Bis(ethylcyclopentadienyl)ruthenium adsorbed on a full inhibitor layer of hexafluoroacetylacetone (enol) (bound by Hhfac → C5HO2F6* + ½ H2; 2.8 per nm²) on bare (100) face of TiN (1.78 nm² cell) was studied in transition-state theory on optB88-vdW//r²SCAN+rVV10 (remark: not checked against measurements; its electronic state is in doubt; with estimated vibrations), where its log10 of the rate constant of molecular desorption in s⁻¹ (150 °C) equals 9.5, its log10 of the rate constant of molecular desorption in s⁻¹ (250 °C) equals 11.2 and its log10 of the rate constant of molecular desorption in s⁻¹ (350 °C) equals 12.3.
H2 adsorbed on a full inhibitor layer of diethyl sulfide (bound by Et2S → C2H5S* + C2H5*; 2.6 per nm²) on bare Mo(110) (1.54 nm² cell) was studied in transition-state theory on rev-vdW-DF2//r²SCAN+rVV10 (remark: r2SCAN+rVV10 missed its lab check on layers' densities and losses; the reference surface relaxed to a lower form), where its log10 of the rate constant of molecular desorption in s⁻¹ (150 °C) equals 12.0, its log10 of the rate constant of molecular desorption in s⁻¹ (250 °C) equals 12.0, its log10 of the rate constant of molecular desorption in s⁻¹ (350 °C) equals 11.9 and its log10 of the rate constant of molecular desorption in s⁻¹ (450 °C) equals 11.9.
Tetrakis(dimethylamido)hafnium adsorbed on a full inhibitor layer of acetylacetone (enol) (bound by Hacac + OH* → C5H7O2* + H2O; 3.1 per nm²) on amorphous Ta2O5 with 4.7 OH per nm² (1.27 nm² cell) was studied in transition-state theory on rev-vdW-DF2//r²SCAN+rVV10 (remark: not checked against measurements; one patch of a glass that a learned potential made; the slab has a lower form; with estimated vibrations), where its log10 of the rate constant of molecular desorption in s⁻¹ (150 °C) equals 11.6.
Within transition-state theory on ωB97M-V//r²SCAN+rVV10, NH3 adsorbed on a full inhibitor layer of bis(dimethylamino)dimethylsilane (bound by SiMe2(NMe2)2 + H* → SiC4H12N* + C2H7N; 2.1 per nm²) on OH-terminated amorphous SiO2 (4.1 OH nm⁻²) (1.45 nm² cell) (remark: r2SCAN+rVV10 missed its lab check on layers' densities and losses; one patch of a glass that a learned potential made; the slab has a lower form) is found to have a log10 of the rate constant of molecular desorption in s⁻¹ (150 °C) of 12.9.
Mo(CO)6 adsorbed on a full inhibitor layer of pyridine (bound by pyridine → C5H4N* + ½ H2; 4.7 per nm²) on bare W(110) (1.48 nm² cell) was studied in transition-state theory on r²SCAN+rVV10 (remark: not checked against measurements; with estimated vibrations), where its log10 of the rate constant of molecular desorption in s⁻¹ (150 °C) equals 12.5.
Within transition-state theory on r²SCAN+rVV10, bis(ethylcyclopentadienyl)ruthenium adsorbed on a full inhibitor layer of butanethiol (bound by BuSH → C4H9S* + ½ H2; 5.7 per nm²) on Ru(0001) (clean surface) (1.57 nm² cell) (remark: not checked against measurements; with estimated vibrations) is found to have a log10 of the rate constant of molecular desorption in s⁻¹ (150 °C) of 12.7.
Bis(ethylcyclopentadienyl)ruthenium adsorbed on a full inhibitor layer of aniline (bound by aniline + OH* → C6H6N* + H2O; 4.5 per nm²) on OH-terminated amorphous Al2O3 (7.2 OH nm⁻²) (1.11 nm² cell) was studied in transition-state theory on rev-vdW-DF2//r²SCAN+rVV10 (remark: not checked against measurements; one patch of a glass that a learned potential made; the slab has a lower form; with estimated vibrations), where its log10 of the rate constant of molecular desorption in s⁻¹ (150 °C) equals 12.4.
Within transition-state theory on r²SCAN+rVV10, bis(cyclopentadienyl)cobalt adsorbed on a full inhibitor layer of acetic acid (bound by AcOH → C2H3O2* + ½ H2; 6.7 per nm²) on bare Cu(111) (1.48 nm² cell) (remark: not checked against measurements; with estimated vibrations) is found to have a log10 of the rate constant of molecular desorption in s⁻¹ (150 °C) of 12.5.